- OH-terminated α-cristobalite SiO2(101) (single silanols, 4.9 OH/nm²), reaction O-H* + Mo(PhEt)2 → O-Mo(PhEt)(PhEt·H)* (Mo(PhEt)2 = bis(ethylbenzene)molybdenum), 1.63 nm² surface unit cell, gas-phase pressure of 10 Pa: transition-state theory on optB88-vdW//r2SCAN+rVV10 (remark: r2SCAN+rVV10 missed its lab check on sticking probabilities; a lower path may exist; the product can fall back, so it assumes a further step that takes 1 s) log10(r_net / s⁻¹) per site at 150 °C, competing reactions neglected -5.6, log10(r_net / s⁻¹) per site at 250 °C, competing reactions neglected -7.5, log10(r_net / s⁻¹) per site at 350 °C, competing reactions neglected -8.8, log10(r_net / s⁻¹) per site at 450 °C, competing reactions neglected -9.7
- clean Pt(111) surface, reaction C4H10O3P* → C4H9O3P + H* at a full inhibitor layer of butylphosphonic acid (bound by BuPO3H2 → PC4H10O3* + ½ H2; 4.8 per nm²), 1.67 nm² supercell: r2SCAN+rVV10 (remark: the reference surface relaxed to a lower form) Bader atomic charge of the Pt atom taking part in the reaction, at the transition state 0.07 e, Bader atomic charge of the H atom taking part in the reaction, at the transition state 0.00 e
- amorphous HfO2 with 6.7×10¹⁴ OH/cm², reaction [C2H3O2]* + HfCpCl3 → Cl* + [C2H3O2]Hf(C5H5)Cl2* (HfCpCl3 = trichloro(cyclopentadienyl)hafnium) at a full inhibitor layer of acetic acid (bound by AcOH + OH* → C2H3O2* + H2O; 6.7 per nm²), less one molecule per cell,, 1.19 nm² supercell: optB88-vdW//r2SCAN+rVV10 (remark: not checked against measurements; one patch of a glass that a learned potential made; other bonds change too) adsorbed-product state energy with respect to the isolated reactants -0.33 eV
- clean TiN(100) surface, reaction C3H7Cl2Si* + H2 → C3H8Cl2Si + H* at a full inhibitor layer of trichloro(propyl)silane (bound by Si(nPr)Cl3 → SiC3H7Cl2* + Cl*; 1.7 per nm²), 1.78 nm² surface unit cell, gas-phase pressure of 10 Pa: transition-state theory on r2SCAN+rVV10 (remark: this method missed its lab check on layers' densities and losses) Arrhenius activation energy of the reaction from the adsorbed state at 250 °C 1.20 eV, log10 of the prefactor of the reaction from the adsorbed state in s⁻¹ at 250 °C 12.2, log10 of the rate constant from the adsorbed state in s⁻¹ at 250 °C 0.7, log10 of the backward rate constant (s⁻¹) at 250 °C 8.3, Ea for desorption of the gaseous product (Arrhenius, 250 °C) 1.40 eV, log₁₀ of the Arrhenius prefactor for desorption of the gaseous reaction product, in s⁻¹, at 250 °C 17.6
- clean Ru(0001) surface, bis(cyclopentadienyl)nickel adsorbed on a full inhibitor layer of (dimethylamino)trimethylsilane (bound by SiMe3(NMe2) → SiC5H14N* + ½ H2; 1.9 per nm²), 1.57 nm² supercell: transition-state theory on optB88-vdW//r2SCAN+rVV10 (remark: not checked against measurements; with estimated vibrations) Arrhenius activation energy of molecular desorption at 250 °C 0.50 eV, log10(k_des/s⁻¹) for molecular desorption at 150 °C 10.7, log10(k_des/s⁻¹) for molecular desorption at 250 °C 11.9, log10(k_des/s⁻¹) for molecular desorption at 350 °C 12.6
- H-passivated 4H-SiC(0001) with one H atom per top-layer Si, reaction Si-H* + Hf(MeCp)2Me(OMe) → Si-Me* + HfH(MeCp)2(OMe) (Hf(MeCp)2Me(OMe) = methoxo(methyl)bis(methylcyclopentadienyl)hafnium), 0.98 nm² surface unit cell, gas-phase pressure of 10 Pa: transition-state theory on ωB97M-V//r2SCAN+rVV10 (remark: r2SCAN+rVV10 missed its lab check on sticking probabilities; a lower path may exist; on the hexagonally stacked one of this polytype's two terraces; with estimated vibrations) log10 of the rate constant from the adsorbed state in s⁻¹ at 250 °C -14.3
- amorphous Si3N4 with 4.3 NH2 and 4.3 NH per 100 Å² of surface, reaction N-H* + HfCp(NMe2)3 → N-Hf(NMe2)3* + CpH (HfCp(NMe2)3 = (cyclopentadienyl)tris(dimethylamido)hafnium), 1.16 nm² supercell: r2SCAN+rVV10 (remark: this method missed its lab check on barriers; a lower, reacted state exists; crowded by its periodic images; its edge-sharing tetrahedra may be unusually reactive; one patch of a glass that a learned potential made; the slab has a lower form) activation energy Ea referenced to the adsorbed state 1.35 eV
- clean W(110) surface, reaction [C4H9S]* + Hf(NEtMe)4 → NEtMe* + [C4H9S]Hf(NEtMe)3 (Hf(NEtMe)4 = tetrakis(ethylmethylamido)hafnium) at a full inhibitor layer of butanethiol (bound by BuSH → C4H9S* + ½ H2; 6.1 per nm²), 1.48 nm² supercell: rev-vdW-DF2//r2SCAN+rVV10 (remark: not checked against measurements; an inhibitor lifts off the surface, over an unknown barrier; from a constrained structure, not a true saddle) apparent activation energy relative to the separated reactants 9.25 eV, activation energy Ea referenced to the adsorbed state 9.76 eV
- clean Cu(111) surface, reaction [C8H20NSi]* + HfCl4 → Cl* + [C8H20NSi]HfCl3* at a full inhibitor layer of butyl(dimethylamino)dimethylsilane (bound by SiMe2(nBu)(NMe2) → SiC8H20N* + ½ H2; 1.3 per nm²), 1.48 nm² surface unit cell, gas-phase pressure of 10 Pa: transition-state theory on rev-vdW-DF2//r2SCAN+rVV10 (remark: not checked against measurements; with estimated vibrations) log10 of the rate constant from the adsorbed state in s⁻¹ at 250 °C 1.8
- OH-terminated a-MoO3 (4.1 OH/nm²) as a model for molybdenum native oxide, tetrakis(dimethylamido)hafnium adsorbed on a full inhibitor layer of pyridine (bound by pyridine → C5H4N* + H*; 2.0 per nm²), less one molecule per cell,, 1.46 nm² supercell: rev-vdW-DF2//r2SCAN+rVV10 (remark: not checked against measurements; one patch of a glass that a learned potential made) molecular adsorption energy (negative if bound) -1.08 eV
- clean Co(0001) surface, reaction [C4H9S]* + MoCl5 → Cl* + [C4H9S]MoCl4 at a full inhibitor layer of butanethiol (bound by BuSH → C4H9S* + ½ H2; 6.1 per nm²), 1.47 nm² supercell: r2SCAN+rVV10 (remark: not checked against measurements; a higher saddle may lie on the way; an inhibitor lifts off the surface, over an unknown barrier; from a constrained structure, not a true saddle; includes a rearrangement of the surface; the top may be a constrained point on the way into the layer) apparent activation energy relative to the separated reactants 0.87 eV
- bare TaN(100) (cubic, distorted), tetrakis(dimethylamido)hafnium adsorbed on a full inhibitor layer of bis(dimethylamino)dimethylsilane (bound by SiMe2(NMe2)2 → SiC4H12N* + C2H6N*; 1.3 per nm²), less one molecule per cell,, 1.54 nm² supercell: r2SCAN+rVV10 (remark: not checked against measurements; its electronic state is in doubt; the ideal slab's distortion is peculiar to this cell) molecular adsorption energy (negative if bound) -3.77 eV
- Cu2O(100) with 5.6 bridging OH per nm² (a model of copper's native oxide), carrying the product of Mo(cht)(CO)3 → Mo(cht)(CO)2* + CO, reaction Mo(cht)(CO)2* + H2 → Mo(cht)(CO)2(H2) (which leaves the surface), 1.43 nm² supercell: r2SCAN+rVV10 (remark: the reference surface relaxed to a lower form) dTS(Mo–H) of the bond formed in the reaction 2.48 angstrom, Mo–O separation at the saddle point for the bond that breaks 2.70 angstrom, lower bound on the imaginary frequency of the transition state 118 cm⁻¹, zero-point correction to the TS energy referenced to the separated reactants 0.06 eV
- 2×1 reconstruction of Si(100) with one NH2 and one H coadsorbed on each dimer and NH2 at the same end of every dimer in a row, reaction N-H* + MoOCl4 → N-MoOCl3* + HCl, 1.18 nm² surface unit cell, gas-phase pressure of 10 Pa: transition-state theory on r2SCAN+rVV10 (remark: not checked against measurements; the adsorbed by-product has given its proton to another atom) Ea for desorption of the gaseous product (Arrhenius, 250 °C) 1.07 eV, log₁₀ of the Arrhenius prefactor for desorption of the gaseous reaction product, in s⁻¹, at 250 °C 17.0, log10(k_des/s⁻¹) of the gaseous product at 250 °C 6.6
- disordered RuO2 layer on Ru(0001), with 3.8 OH per nm² (a model of ruthenium's native oxide), tricarbonyl(trimethylenemethane)ruthenium adsorbed on a full inhibitor layer of acetylacetone (enol) (bound by Hacac + OH* → C5H7O2* + H2O; 2.5 per nm²), less one molecule per cell,, 1.57 nm² cell: r2SCAN+rVV10 (remark: one patch of a glass that a learned potential made) shortest carbon–hydrogen distance, from the molecule to the surface 2.35 angstrom, Bader charge of the adsorbate 0.01 e
- amorphous Al2O3 with 7.2×10¹⁴ OH/cm², GaCl3 adsorbed on a full inhibitor layer of aniline (bound by aniline + OH* → C6H6N* + H2O; 4.5 per nm²), less one molecule per cell,, 1.11 nm² surface unit cell, gas-phase pressure of 10 Pa: transition-state theory on optB88-vdW//r2SCAN+rVV10 (remark: not checked against measurements; it binds more strongly between the inhibitors; one patch of a glass that a learned potential made; rates may be too high at low temperature; the slab has a lower form; with estimated vibrations) common logarithm of the fraction of sites occupied by the intact molecule at equilibrium at 250 °C, disregarding reactions -2.0
- amorphous WO3 surface bearing 4.1 OH groups per square nanometer, a model of the native oxide on W metal, reaction O-H* + Ru(EtCp)(NC4H4) → O-Ru(NC4H4)* + EtCpH (Ru(EtCp)(NC4H4) = (ethylcyclopentadienyl)(pyrrolyl)ruthenium), 1.46 nm² surface unit cell, gas-phase pressure of 10 Pa: transition-state theory on rev-vdW-DF2//r2SCAN+rVV10 (remark: this method missed its lab check on sticking probabilities; a lower path may exist; one patch of a glass that a learned potential made) log10(r_net / s⁻¹) per site at 150 °C, competing reactions neglected -9.3, log10(r_net / s⁻¹) per site at 250 °C, competing reactions neglected -6.6, log10(r_net / s⁻¹) per site at 350 °C, competing reactions neglected -4.9, log10(r_net / s⁻¹) per site at 450 °C, competing reactions neglected -3.8
- Mo(110)-(2×1)-O (0.5 ML, threefold hollow sites), reaction [C2H6N]* + Ru(EtCp)2 → EtCp* + [C2H6N]Ru(EtCp) (Ru(EtCp)2 = bis(ethylcyclopentadienyl)ruthenium) at a full inhibitor layer of (dimethylamino)trimethylsilane (bound by SiMe3(NMe2) → SiC3H9* + C2H6N*; 1.1 per nm²), 1.82 nm² surface unit cell, gas-phase pressure of 10 Pa: transition-state theory on optB88-vdW//r2SCAN+rVV10 (remark: not checked against measurements; a structure isn't fully relaxed; from a constrained structure, not a true saddle; the products lie above the transition state; with estimated vibrations) log10 of the rate constant from the adsorbed state in s⁻¹ at 250 °C -15.5
- hydroxylated wz-ZnO(0001) slab with a bridging OH surface density of 5.6 nm⁻², HfCl4 adsorbed on a full inhibitor layer of (dimethylamino)trimethylsilane (bound by SiMe3(NMe2) + H* → SiC3H9* + C2H7N; 2.8 per nm²), less one molecule per cell,, 1.44 nm² surface unit cell, gas-phase pressure of 10 Pa: transition-state theory on r2SCAN+rVV10 (remark: not checked against measurements; the polar slab has an unscreened field; with estimated vibrations) common logarithm of the fraction of sites occupied by the intact molecule at equilibrium at 250 °C, disregarding reactions 0.0
- Ge(100)-(2×1), with one H on each dimer atom, reaction Ge-H* + PH2(tBu) → Ge-PH(tBu)* + H2 (PH2(tBu) = (tert-butyl)phosphine), 1.28 nm² cell: HSE06-D3(BJ)//r2SCAN+rVV10 (remark: r2SCAN+rVV10 missed its lab check on barriers) activation energy Ea referenced to the adsorbed state 1.96 eV, apparent activation energy relative to the separated reactants 1.49 eV